SiO2(101) (α-cristobalite, 4.9 single silanols/nm²), band of the Si-O stretch of OH bonded to Si (the lower in wavenumber of 2 such; one mode per cell) at the reacting site after the step O-H* + SiMe2(NMe2)2 → O-SiMe(NMe2)2* + CH4, 1.6 nm² per periodic cell | r²SCAN+rVV10 (remark: the product may have lower forms) | mean bond length ⟨r⟩ of the stretching bonds 1.632 Å | longitudinal interatomic force constant (Cartesian IFC) of the bond 25.6 eV/Å²
pristine Ir(111), band of the antisymmetric C-H stretch of CH2 bonded to C and Ir (one mode per cell) at the reacting site after the step Ru(EtCp)2 → C14H17Ru* + H* (Ru(EtCp)2 dissociates at a C-H bond of an ethyl's CH3), 1.0 nm² per periodic cell | DFT-PBEsol (remark: the product may have lower forms) | mean bond length ⟨r⟩ of the stretching bonds 1.106 Å
pristine Ru(0001), band of the C-C stretch of CH3 bonded to C (the 3rd highest in wavenumber of 4 such; one mode per cell) at the reacting site after the step SiH3(NiPr2) → SiH3* + NiPr2*, 1.0 nm² per periodic cell | r²SCAN+rVV10 (remark: the product may have lower forms) | mean bond length ⟨r⟩ of the stretching bonds 1.529 Å | longitudinal interatomic force constant (Cartesian IFC) of the bond 16.1 eV/Å² | relative weight of the specified vibration in the band 65 %
hydroxylated m-HfO2(-111) surface (OH coverage: 2.3 nm⁻² terminal, 2.3 nm⁻² bridging), band of the antisymmetric Ti-Cl stretch of Cl bonded to Hf and Ti (mixed with the antisymmetric Hf-O stretch of OH bonded to two Hf; one mode per cell) at the reacting site after the step O-H* + TiCl4 → O-TiCl3* + HCl, 1.3 nm² per periodic cell | r²SCAN+rVV10 (remark: the product may have lower forms) | mean bond length ⟨r⟩ of the stretching bonds 2.332 Å | longitudinal interatomic force constant (Cartesian IFC) of the bond 7.7 eV/Å²
(0001)-oriented α-Al2O3 with a hydroxylated surface (15.3 bridging OH sites/nm²), band of the antisymmetric Al-O stretch of OH bonded to two Al (mixed with the bend of OH bonded to two Al; one mode per cell) at the reacting site before the step O-H* + (O)2HfCl2* → (O)3HfCl* + HCl (earlier: HfCl4 binds at O-H and loses Cl as HCl, then the grafted group loses Cl as HCl to another O-H), 1.4 nm² per periodic cell | r²SCAN+rVV10 | mean bond length ⟨r⟩ of the stretching bonds 1.835 Å | longitudinal interatomic force constant (Cartesian IFC) of the bond 9.3 eV/Å²
clean silicon (100) surface with p(2×2) dimer buckling, band of the symmetric N-C stretch of CH3 bonded to N (mixed with the rock of CH3 bonded to N; the higher in wavenumber of 2 such; 2 modes per cell) at the reacting site after the step HfCp(NMe2)3 → Hf(C5H5)(NMe2)2* + NMe2*, 1.2 nm² per periodic cell | DFT-PBEsol (remark: the product may have lower forms) | mean bond length ⟨r⟩ of the stretching bonds 1.447 Å
pristine Al(111), band of the antisymmetric Al-N stretch of N bonded to two Al and two C (mixed with the skeletal bend at N bonded to two Al and two C; one mode per cell) at the reacting site after the step SiMe3* → SiMe2* + Me* (earlier: SiMe3(NMe2) dissociates at its bond to NMe2), 1.1 nm² per periodic cell | rev-vdW-DF2 (remark: the product may have lower forms) | mean bond length ⟨r⟩ of the stretching bonds 2.016 Å
Mo(110)-(2×1)-O with O in threefold hollows at half-monolayer coverage, band of the antisymmetric Mo-N stretch of NH bonded to two Mo and N (mixed with the skeletal bend at NH bonded to two Mo and N; one mode per cell) at the reacting site after the step N2H4 → NHNH2* + H* (N2H4 dissociates at a bond to H), 1.1 nm² per periodic cell | rev-vdW-DF2 (remark: the product may have lower forms) | mean bond length ⟨r⟩ of the stretching bonds 2.144 Å
AlN(10-10), with one OH on each top Al and one H on each top N, band of the Al-O stretch of O bonded to Al and Hf (mixed with the Hf-O stretch of O bonded to Al and Hf; one mode per cell) at the reacting site after the step O-H* + Hf(NMe2)4 → O-Hf(NMe2)3* + HNMe2, 0.9 nm² cell | r²SCAN+rVV10 (remark: the product may have lower forms) | mean bond length ⟨r⟩ of the stretching bonds 1.711 Å
a-InGaZnO4 terminated by OH at an areal density of 6.9 nm⁻², band of the O-H stretch of weakly hydrogen-bonded OH bonded to Ga and In (one mode per cell) at the reacting site after the step O-H* + O-Si(SiCl3)Cl2* → (O)2Si(SiCl3)Cl* + HCl (earlier: Si2Cl6 binds at O-H and loses Cl as HCl; SiCl3 = trichlorosilyl), 1.2 nm² per periodic cell | r²SCAN+rVV10 (remark: one small patch, and a learned potential made the glass; the product may have lower forms) | mean bond length ⟨r⟩ of the stretching bonds 0.968 Å | longitudinal interatomic force constant (Cartesian IFC) of the bond 47.3 eV/Å² | d(H···Cl) 2.58 Å
β-Si3N4(0001) with 6.0 NH2/nm² and 6.0 NH/nm², band of the C-C stretch of CH3 bonded to C (the 3rd highest in wavenumber of 3 such; 2 modes per cell) at the reacting site after the step N-H* + Mo(NtBu)2(NMe2)2 → N-Mo(NtBu)2(NMe2)* + HNMe2, 1.5 nm² per periodic cell | r²SCAN+rVV10 (remark: the product may have lower forms) | mean bond length ⟨r⟩ of the stretching bonds 1.533 Å | longitudinal interatomic force constant (Cartesian IFC) of the bond 15.9 eV/Å² | relative weight of the specified vibration in the band 74 %
hydroxylated hexagonal La2O3(0001) surface with 10.0 OH/nm², band of the symmetric La-O stretch of OH bonded to Hf and two La (mixed with the skeletal bend at Hf bonded to three Cl and three O; one mode per cell) at the reacting site before the step O-HfCl3* + H2O → O-HfCl2(OH)* + HCl (earlier: HfCl4 binds at O-H and loses Cl as HCl), 1.2 nm² per periodic cell | DFT-PBEsol (remark: one of several forms of this termination) | mean bond length ⟨r⟩ of the stretching bonds 2.500 Å
bare W(110), band of the C-H stretch of CH3 bonded to N (the lower in wavenumber of 2 such; 2 modes per cell) at the reacting site after the step SiMe3(NMe2) → SiMe3* + NMe2*, 1.1 nm² cell | rev-vdW-DF2 (remark: the product may have lower forms) | mean bond length ⟨r⟩ of the stretching bonds 1.113 Å
clean Si0.25Ge0.75(001)-2×1, band of the antisymmetric P-H stretch of PH2 bonded to Si (one mode per cell) at the reacting site after the step PH3(g) → PH2* + H* (at the two atoms of one dimer (bare Si and bare Si)), 2.5 nm² per periodic cell | r²SCAN+rVV10 (remark: the product may have lower forms) | mean bond length ⟨r⟩ of the stretching bonds 1.424 Å | longitudinal interatomic force constant (Cartesian IFC) of the bond 19.5 eV/Å²
bare monoclinic ZrO2(-111), band of the Hf-Cl stretch of Cl bonded to Hf (one mode per cell) at the reacting site after the step HfCl3* → HfCl2* + Cl* (earlier: HfCl4 dissociates at its bond to Cl), 1.3 nm² cell | DFT-PBEsol (remark: the product may have lower forms) | mean bond length ⟨r⟩ of the stretching bonds 2.323 Å
Ge(100)-(2×1) surface made up of H–Ge–Ge–OH dimers with all OH groups on one side of the row, band of the C-C stretch of CH3 bonded to C (mixed with the N-C stretch of CH3 bonded to N; the highest in wavenumber of 3 such; one mode per cell) at the reacting site after the step O-H* + Hf(NEtMe)4 → O-Hf(NEtMe)3* + HNEtMe, 1.3 nm² per periodic cell | rev-vdW-DF2 (remark: the product may have lower forms) | mean bond length ⟨r⟩ of the stretching bonds 1.521 Å
Si0.5Ge0.5(100)-(2×1), with one H on each dimer atom, band of the C-H stretch of CH2 bonded to C and N (mixed with the symmetric C-H stretch of CH3 bonded to N; the lower in wavenumber of 2 such; 3 modes per cell) at the reacting site after the step Si-H* + Hf(NEtMe)4 → Si-Hf(NEtMe)3* + HNEtMe, 1.2 nm² cell | rev-vdW-DF2 (remark: one random arrangement of the alloy; the product may have lower forms) | mean bond length ⟨r⟩ of the stretching bonds 1.111 Å